Computed values

| formula | symmetry | system | functional | remark | result |
|---|---|---|---|---|---|
| PF3 adsorbed on Ni-terminated δ-Ni2Si(100) (axes b < a < c) precovered with 8.6 SiCl per nm² | - | 1.05 nm² cell | r2SCAN+rVV10//rev-vdW-DF2 | the same calculation in rev-vdW-DF2 missed its lab check on clean surfaces; the layer rearranges into a lower form than its reference | adsorption energy (negative values indicate binding) -0.18 eV |
| a-Si$_4$O$_5$N$_2$ | - | reaction Si-O + HCl → Si-Cl + H-O of one molecule with one Si-O bond, mean of representative bonds, n = 3 | PBE0-D3(BJ) on r2SCAN+rVV10 geometries | the same calculation in r2SCAN+rVV10 missed its lab check on reaction energies; a learned potential made the glass; many such bonds gave no path; at some sites the attacked bond doesn't fully break | energy of reaction from the separated gas molecule and glass, negative when energetically favored 1.28 eV |
| amorphous oxide of Ga and Zn in the atomic ratio 2:1 | - | O atom (bonded to 3 Ga; to 4 Ga without the defect; 2.48 Å from the defect) at an O vacancy holding one H (charge +1; as H on metal; the missing O was bonded to 2 Ga and 1 Zn; nearest metals Ga at 1.6 Å, Zn at 1.9 Å, Ga at 2.1 Å, Zn at 3.4 Å and Zn at 3.7 Å) | DFT-r2SCAN | such values missed their lab check; a learned potential made the glass | nuclear quadrupole coupling constant C_Q of ¹⁷O 4.05 MHz; quadrupole asymmetry parameter η 0.42 |
| 4H-carborundum | - | As-on-Si substitution neighboring a vanadium-on-Si substitution, 4H polytype, charge +1, spin 1/2, on the hexagonal site of Si and the quasi-cubic site of Si, about Cs symmetry, nucleus: C with 3 Si at 1.87 Å and 1 V at 1.97 Å, 1.97 Å from the atom with the most spin | PBEsol on HSE06 geometries | - | ¹³C Fermi contact term a -13.1 MHz; dipolar ¹³C hyperfine coupling constant T (A∥ = a$_{iso}$ + 2T) 1.60 MHz; net unpaired spin inside the atomic Voronoi polyhedron 0.006 electrons |
| hydroxylated (0001) slab of wurtzite ZnO (bridging OH: 5.6 nm⁻²) | - | surface Zn atom (bonded to 3 O, and to N of the adsorbate; 1.2 Å below the adsorbate-free surface's top heavy atom) beside intact adsorbed SiMe3(NMe2), at a coverage of 0.92/nm² | r2SCAN on r2SCAN+rVV10 geometries | the slab has an unscreened polarization field; a bond of the surface opens | ground-state Bader charge of Zn 1.26 e; q$_{Bader}$(Zn) with the core hole (hole charge included) 1.81 e |
| molybdenum mononitride | Pnma, No. 62 | Zn$_\text{Mo}$ | RPBE on r2SCAN geometries | not checked against measurements; the perfect host can distort, which makes this less sure | solution energy of Zn relative to bulk Zn and bulk Mo 1.43 eV |
| barium metastannate | Pm$\bar{3}$m, No. 221 | (110) cleavage, Pm-3m perovskite, cleavage through an atomic plane with its atoms shared between the two fracture surfaces, O termination on both | DFT-r2SCAN | this cut was chosen for its relaxed work, and a flat one may break fewer bonds | number of broken bonds per unit area 33.1 per nm² |
| alpha-aluminium oxide | R$\bar{3}$c, No. 167 | Ca$_\text{Al}$-H$_\text{i}$ pair, charge -1, spin 1/2, about C1 symmetry, nucleus: O with 3 Al at 1.81 to 1.93 Å, 1 H at 1.98 Å and 1 Ca at 2.08 Å, 1.98 Å from the atom with the most spin | r2SCAN on HSE06 geometries | this charge is never the stable one | ¹⁷O quadrupole coupling constant 3.61 MHz; net unpaired spin inside the atomic Voronoi polyhedron 0.054 electrons |
| added La atom in a-WSi$_2$ | - | starting positions at the largest voids, after relaxation, mean over sites | DFT-r2SCAN | not checked against measurements; a learned potential made the glass | solution energy relative to bulk La -0.32 eV |
| amorphous In-Ga oxide (In:Ga = 3:1) | - | In atom (bonded to 5 O at 2.04 to 2.26 Å), defect-free, quenched sample 8 | HSE06 on r2SCAN geometries | such values missed their lab check, which had only other elements; a learned potential made the glass | ¹¹⁵In quadrupolar coupling constant C_Q 204 MHz |
| gaseous Cu(OAc) | - | name: (acetato)copper | binary-encounter-Bethe (BEB) theory on G0W0 levels//ωB97X-D3(BJ) | not checked against measurements | σ$_{ion}$ (total, electron impact, 70 eV) 11.6 Å²; σ$_{ion}$ (total, electron impact, 100 eV) 12.0 Å²; σ$_{ion}$ (total, electron impact, 200 eV) 10.8 Å²; σ$_{ion}$ (total, electron impact, 500 eV) 7.20 Å²; σ$_{ion}$ (total, electron impact, 1000 eV) 4.64 Å² |
| the reaction Ir(Cp)* → Ir(cyclo[CCHCHCHCH])* + H* on Ir(211) | - | - | harmonic transition-state theory on optB88-vdW//rev-vdW-DF2 | the same calculation in rev-vdW-DF2 missed its lab check on barriers; an adsorbate's ring lies on the surface, and has nearly left its metal | log10(k$_{rev}$/s⁻¹) at 300 °C, per site at unit coverages 5.9 |